With DFT (r2SCAN), we obtain for Co₂IrNb (P4/mmm, no. 123) (+0.8% biaxial strain in the (110) plane) a cell parameter a of 3.734 Å, a c of 3.726 Å, a theoretical density of 12.88 g/cm³, a mean NN distance of 2.624 Å, a shortest Ir–neighbor distance in the first coordination shell of 2.624 Å and a longest Ir–neighbour distance in the first coordination sphere of 2.657 Å.

With AM05, we obtain for Sc₂Se₂Te (Immm, no. 71) (+1.5% biaxial strain in the (100) plane) a volume of 26.8 A^3/atom.

With rVV10, we obtain for GeCl₄ (tetrachlorogermane) (C2/c, no. 15) (at 3 GPa) (remark: without LO-TO splitting) a highest phonon wavenumber at q = 0 (without LO–TO splitting) of 433 cm-1.

Calculations on SrGeNb₂O₈ (C2/m, no. 12) (-2% biaxial strain in the (001) plane) with hybrid DFT (HSE06) yield a cell parameter a of 8.702 Å, a unit-cell edge length b of 5.660 Å, a c of 7.256 Å, a theoretical density of 4.406 g/cm³, a mean NN distance of 1.885 Å and a shortest Ge–neighbor distance in the first coordination shell of 1.839 Å.